optB88-vdW on rev-vdW-DF2 geometries predicts that an ordered monolayer of the amine C8H19N (R-NH2 → RNH2*, R = octyl) on Cu(100) (clean surface) (4.51 molecules per nm², 2 per cell) (remark: not checked against measurements; not every molecule is bonded to the surface) has a monolayer formation energy per molecule from the uncoated substrate and the vapor (negative values favorable) of -1.54 eV. r2SCAN gives an O atom (bonded to 2 Ga and 1 Zn; 2.60 Å from the defect) at an O vacancy holding one H (charge -1; as H on metal; the missing O was bonded to 3 Ga; nearest metals Ga at 1.5 Å, Ga at 1.7 Å, Ga at 2.1 Å, Ga at 3.2 Å and Ga at 3.4 Å) in a-Ga-Zn-O (cation ratio Ga:Zn = 5:1) (remark: not checked against measurements; a learned potential made the glass; metals trap two of the electrons, and in HSE06 such forms are almost never as stable as charge +1; without the cell's charged background, about 0.2 eV higher per unit of positive charge; with the core hole its sign may differ) an initial-state chemical shift of the O 1s binding energy from its mean in the defect-free film of -0.55 eV and an initial-state O 1s core-level shift (CLS) from the same atom's binding energy in the pristine structure of -0.38 eV. LAK on r²SCAN geometries gives an O atom (bonded to 2 In and 1 Ga; 3.50 Å from the defect) at an O vacancy (charge +2; the missing O was bonded to 1 Ga and 2 Zn; nearest metals Zn at 2.4 Å, Zn at 2.5 Å, Ga at 2.7 Å, In at 2.9 Å and Ga at 3.4 Å) in amorphous multicomponent oxide with In, Ga and Zn cations in a mole ratio of 5:1:3 (remark: such values missed their lab check; a learned potential made the glass; the sign means little, as η is near 1) an oxygen-17 quadrupolar coupling C_Q of -4.31 MHz. r2SCAN predicts that an O atom (of a hydroxyl; neighbours Zn at 2.01 Å (which has 4 O), Zn at 2.05 Å (5 O), In at 2.25 Å (4 O); H at 0.978 Å; 0.98 Å from the defect) at interstitial H (charge -1; as a hydroxyl; nearest metals Zn at 2.3 Å, Ga at 2.5 Å, Zn at 2.6 Å, In at 2.8 Å and Zn at 2.9 Å) in amorphous multicomponent oxide with In, Ga and Zn cations in a mole ratio of 4:2:3 (remark: such values missed their lab check; a learned potential made the glass; it may ionize in a larger cell; metals trap two of the electrons, and in HSE06 such forms are almost never as stable as charge +1; includes a lasting rearrangement of the glass) has an oxygen-17 quadrupolar coupling C_Q of -5.10 MHz and an asymmetry parameter η of the electric field gradient tensor of 0.31. one-shot HSE06 on r²SCAN+rVV10 orbitals and geometries gives C2/m β-Ga<sub>2</sub>O<sub>3</sub> as a free-standing (100) film of 6 cation layers (indexed on a 12.2 × 3.0 × 5.8 Å cell, 2×1 cell, with 4 H2O taken up on each face per 35 Å² cell) (remark: not checked against measurements; some molecules are loosely bound and turn easily; sensitive to the arrangement of H; the k-mesh can miss a band edge) a mean IE of the two faces of 7.58 eV, an electron affinity χ (two-surface average) of 3.25 eV and a calculated bandgap (counting any surface states) of 4.3 eV. r2SCAN predicts that a Zn atom (bonded to 4 O; 3.00 Å from the defect) at an O vacancy (charge +2; the missing O was bonded to 3 In and 1 Ga; nearest metals In at 1.7 Å, Ga at 2.5 Å, In at 2.5 Å, In at 2.6 Å and Zn at 3.0 Å) in low-density a-InGaZnO<sub>4</sub> (ρ = 5.53 g/cm³) (remark: not checked against measurements; a learned potential made the glass; includes a lasting rearrangement of the glass; without the cell's charged background, about 0.2 eV higher per unit of positive charge; with the core hole its sign may differ) has an initial-state chemical shift of the Zn 1s binding energy from its mean in the defect-free film of 0.01 eV and an initial-state Zn 1s core-level shift (CLS) from the same atom's binding energy in the pristine structure of 0.06 eV. B3LYP-D4/C-PCM predicts that aqueous In-P scission with H<sub>2</sub>SO<sub>4</sub> as the etching species (In(OH)<sub>2</sub>(H<sub>2</sub>O)-PH<sub>2</sub> cluster for InP) (3 further explicit waters, etchant at 1 mol/L, its parts already together, a path on which the metal first binds the new group) (remark: this method missed its lab check; the metal has fewer neighbors than in many solids, so may react far more easily than its film; the metal may hold too few waters; ωB97M-V's barriers on metals are below measured ones) has a ΔG(lower → upper point) at T = 25 °C using the barrier-determining pair from ωB97M-V of 86.2 kJ mol⁻¹. PBEsol gives 5-atom W nucleus on W(110) (homoepitaxy) (unreacted with the surface) (remark: the same calculation in r2SCAN+rVV10 missed its lab check) an energy of the heaped or upright form less the flat-lying form of 1.70 eV. B3LYP-D4/C-PCM with no outer waters gives [TiO(C<sub>3</sub>H<sub>4</sub>O<sub>4</sub>)(H<sub>2</sub>O)<sub>4</sub>]²⁺ in aqueous solution (distorted octahedral, singlet, ligand bound by 1 carboxyl O, protonated at carboxyl O ×2; ligand, in any protonation state: malonate) a Ti–O(carboxyl) bond length of 2.364 angstrom, a titanium–oxo bond distance of 1.611 angstrom, a minimum Ti–O(H2O) bond distance of 2.062 angstrom and a largest Ti–O<sub>w</sub> bond distance of 2.094 angstrom. r2SCAN predicts that Cd on B's site at the intrinsic stacking fault on (111) in cubic BN (space group F-43m) (charge -1) has a Bader charge of Cd at the site nearest the fault plane of 1.11 e, a nearest-neighbour distance of Cd at the site closest to the fault plane of 1.933 angstrom, a cadmium Bader net charge away from the fault (bulk-like site) of 1.08 e and a shortest interatomic distance to Cd at a site far from the fault of 1.938 angstrom. PBE0-D3(BJ)/SMD//B3LYP-D4 predicts that splitting of SiF<sub>3</sub>–CH<sub>3</sub> (a cluster mimicking low-k organosilica) at the Si–C bond by HF<sub>2</sub>⁻ under aqueous conditions (1 further explicit water, etchant at 1 mol/L, associative path) (remark: this method missed its lab check; the change with temperature is unreliable; B3LYP-D4 and ωB97M-V disagree, so the saddle may be misplaced; with so few waters the separated reactants lie too high, so the etchant seems too reactive) has a log10 of the Eyring rate constant per bond (s⁻¹) at 80 °C and 1 M etchant of -8.1. DD-PBE0 on HSE06 geometries gives As on Si's site next to Ge on Si's site in alpha-quartz SiO2 (space group P3221) (charge 0, spin 1/2, about C1 symmetry, nucleus: Si with 4 O at 1.61 to 1.62 Å, 3.18 Å from the atom with the most spin) (remark: this charge is never the stable one) an integrated spin magnetization in the atom's Voronoi volume of 0.004 electrons. harmonic transition-state theory on rev-vdW-DF2 predicts that the reaction Rh(MeCp)(chd)* → Rh(MeCp)* + chd* on Rh(211) (chd: 1,3-cyclohexadiene) (remark: this method missed its lab check on barriers; DFT didn't follow the whole path) has a log10 of the forward rate constant in s⁻¹ at 200 °C of 12.0, a log10 of the forward rate constant in s⁻¹ at 300 °C of 12.1, a log10 of the forward rate constant in s⁻¹ at 400 °C of 12.2, a log10 of the reverse rate constant in s⁻¹ at 300 °C, per site at unit coverages of -6.7 and a reactive sticking coefficient at 300 °C (log10) of 0.0. RPBE on r²SCAN geometries gives the recoil ejection of SiCl3 from the surface of hydrogen-terminated silicon (111) surface (one H per topmost atom) after uptake of 3.5 HCl per square nanometer (kick along the outward normal to the group SiCl3 as a whole, which has 1 Si-Si bond to the surface and whose Si lies 1.10 Å below the highest atom, 1.15 nm² cell at 0 K) (remark: the same calculation in r2SCAN missed its lab check on differences between elements' cohesive energies) a single-point removal energy of neutral SiCl<sub>3</sub> with no geometry optimization of 2.17 eV. rev-vdW-DF2 predicts that the reaction CHOH* → HCO* + H* on Ir(111) (remark: this method missed its lab check) has an E<sub>a</sub> from the adsorbed reactant of 0.39 eV. r²SCAN+rVV10 gives wurtzite AlN alloyed with Gd at 8.33% of the cation sites ((0001) film at +3% biaxial strain, one quasi-random Al44Gd4N48 cell) (remark: this method missed its lab check) a k<sub>t</sub>^2 of 16.3 %. r2SCAN predicts that wurtzite AlN ((0001) film at -2% biaxial strain) (remark: the same calculation in r2SCAN+rVV10 missed its lab check) has a k<sub>t</sub>^2 of 3.6 %. transition-state theory on r²SCAN+rVV10 (no better than guessing on published processes) predicts that the initial uptake of tetrakis(dimethylamido)hafnium after the inhibitor butylphosphonic acid (100 Pa; a layer with a one-molecule gap in each cell wherever it stays) on Cu<sub>2</sub>O(100) (native Cu oxide model, 5.6 bridging OH/nm²) vs. a-HfO<sub>2</sub> (6.7 OH/nm²) (precursor at 10 Pa) (remark: this method missed its lab check on sticking probabilities; first steps on ideal surfaces, not a film's selectivity; one patch of a glass that a learned potential made; the limits are for a further step that takes 1 s or no time; this approach missed its lab check on selectivity; uptake on HfO2 may be too high; uptake on oxidised Cu is rough) has a log₁₀ of uptake rate on oxidized Cu over HfO<sub>2</sub> (lower limit, 350 °C) of -24.1 and an upper estimate of the log10 relative uptake rate, surface-oxidized Cu versus HfO<sub>2</sub>, at 350 °C of -21.7. HSE06 on r²SCAN geometries gives slip by 1/2[1-10] on (111) in cubic GaSb (space group F-43m) (in the shuffle set, under 3% tensile strain along the plane's normal, counting the work against that constant stress) (remark: not checked against measurements; the cell has little or no gap) an unstable stacking-fault energy, also relaxed sideways of 1021 mJ/m². HSE06 gives selenium substituting for sulfur in 2H-WS<sub>2</sub> (with the pure elements as reservoirs) (remark: not checked against measurements) an energy of defect formation with the Fermi level at the gap centre of 0.42 eV, an equilibrium charge state for a mid-gap Fermi level of 0.00 e and a formation energy at the VBM for charge state 0 of 0.42 eV. HSE06 gives La in place of Al in the a-Al<sub>2</sub>O<sub>3</sub> stack between TaN(001) electrodes, with an added 4.8 O/nm² (2.6 Å from the electrode's outer plane at interface 1, at a site bonded to 4 O, 8.0×10¹³ per cm²) (remark: one site in one model) a Bader electron transfer from the defect to the electrode of 0.06 and a Bader charge of the La atom of 2.16 e. r2SCAN gives the coincidence interface of Al3Sc(111) with Ru(0001) (matched at 3:13 surface cells, rotated by 16.1°, Ru strained by 2.7% and 2.7%) (remark: this method missed its lab check; an idealized interface) a work of adhesion of 3.97 J/m^2. r²SCAN on r²SCAN+rVV10 geometries predicts that a surface Ni atom (bonded to 6 Al and 4 Ni, and to O of the adsorbate; 0.2 Å below the adsorbate-free surface's top heavy atom) beside intact adsorbed OH on clean (110) surface of NiAl (coverage 1.08 per nm²) has a ground-state QTAIM charge of Ni of -1.35 e and a Bader charge of Ni with the core hole (hole charge included) of -0.64 e. RPBE gives interstitial boron at the (011) twin boundary in C54 TiSi<sub>2</sub> (one solute atom per 1.13 nm², with a the shortest axis and c the longest) (remark: not checked against measurements; the fracture surfaces are metastable) a Rice-Wang change in cleavage work per impurity atom (negative when embrittling), impurity at its minimum-energy site on either cleaved surface of -0.88 eV. transition-state theory on optB88-vdW//r²SCAN+rVV10 gives the reaction [C6H5N]H* + TiCl4 → [C6H5N]TiCl3* + HCl at a full inhibitor layer of aniline (bound by aniline → C6H6N* + ½ H2; 4.5 per nm²), less one molecule per cell, on bare TiN(100) slab (1.78 nm² cell, gas at 10 Pa) (remark: not checked against measurements; a lower path may exist; from a constrained structure, not a true saddle; the top may be a constrained point on the way into the layer; with estimated vibrations) a log10(r<sub>net</sub> / s⁻¹) per site at 150 °C, competing reactions neglected of -14.8, a log10(r<sub>net</sub> / s⁻¹) per site at 250 °C, competing reactions neglected of -9.4 and a log10(r<sub>net</sub> / s⁻¹) per site at 350 °C, competing reactions neglected of -5.7. HSE06+D3(BJ) gives V_S near the interface of amorphous SiO<sub>2</sub> deposited on monolayer MoS<sub>2</sub> (1.5 Å into the monolayer MoS2 from interface 2, at a site bonded to 3 Mo) (remark: one site in one model; the defect moves or rebonds away from this site) an integrated spin density in charge state +1 of 1 Bohr magnetons, a closest Mo–Mo distance across the vacancy at charge +1 of 3.20 angstrom and a largest Hirshfeld-projected spin on any one atom, an Mo atom, charge state +1 of 0.25 Bohr magnetons. scalar-relativistic LDA predicts that an isolated pair of neutral Ge and Rb atoms (lowest electronic state found, relative to the separate atoms) (remark: not checked against measurements) has a pair potential V(r) at r = 2.2 Å of 0.808 eV, a pair potential V(r) at r = 2.4 Å of -0.456 eV and a pair potential V(r) at r = 2.6 Å of -1.201 eV. r2SCAN predicts that interstitial Co in V2AlC (space group P63/mmc) (remark: not checked against measurements) has a Co defect formation energy (reference: elemental bulk Co) of 2.34 eV. LAK on r²SCAN geometries gives an In atom (neighbours O at 2.12, 2.16, 2.17, 2.21, 2.24 and 2.26 Å; nearest metal Zn at 2.94 Å; 4.4 Å from the defect) at an O vacancy (charge +1; the missing O was bonded to 2 In, 1 Ga and 1 Zn; nearest metals Ga at 1.9 Å, In at 2.1 Å, Zn at 2.5 Å, In at 2.7 Å and Ga at 3.0 Å) in amorphous multicomponent oxide with In, Ga and Zn cations in a mole ratio of 1:1:2 (remark: a learned potential made the glass; this form is never the stable one in HSE06) a s-projected atomic spin population (PAW sphere) of 0.002 electrons, an atomic p spin population (PAW sphere) of 0.000 electrons and a n<sub>d</sub>↑ − n<sub>d</sub>↓ in the atom's PAW sphere of 0.000 electrons. ωB97M-V//PBE0-D3(BJ) gives the gas-phase reaction Rh(Me-amd)(cod) + H2 → RhH(cod) + HMe-amd (Me-amd: N,N'-dimethylacetamidinato, cod: 1,5-cyclooctadiene) (remark: not checked against measurements; the saddle lies below the separated products; oxidative addition wasn't searched) a one-step activation enthalpy at 298 K relative to the separated reactants of 71.1 kJ mol⁻¹, an apparent Gibbs free energy barrier of the single step at 298 K and 1 bar, relative to infinitely separated reactants of 110 kJ mol⁻¹, an apparent Gibbs free energy barrier of the single step at 500 K and 1 bar, relative to infinitely separated reactants of 136 kJ mol⁻¹ and an apparent Gibbs free energy barrier of the single step at 700 K and 1 bar, relative to infinitely separated reactants of 163 kJ mol⁻¹. r²SCAN+rVV10 + harmonic transition-state theory on rescaled rev-vdW-DF2 geometries and vibrations predicts that N migration (outward) at ZrSi<sub>2</sub>(021) (Si termination) (axes c < a < b, 1.6 N atoms/nm², from its most stable site up to 2.58 Å deep to that on the surface) (remark: not checked against measurements; a host atom moved far off its site) has a log₁₀ k (T = 200 °C, k in s⁻¹) of 8.5, a log₁₀ k (T = 300 °C, k in s⁻¹) of 9.3 and a log₁₀ k (T = 400 °C, k in s⁻¹) of 9.8. r²SCAN+rVV10 gives the reaction WF6 → WF5* + F* (opening one of the surface's Si-N bonds) on amorphous Si<sub>3</sub>N<sub>4</sub> surface with 4.3 NH<sub>2</sub> nm⁻² and 4.3 NH nm⁻² (1.16 nm² cell) (remark: not checked against measurements; its edge-sharing tetrahedra may be unusually reactive; one patch of a glass that a learned potential made; the slab has a lower form) a ΔE<sub>r</sub> for forming the adsorbed products from the non-interacting reactants of -1.63 eV.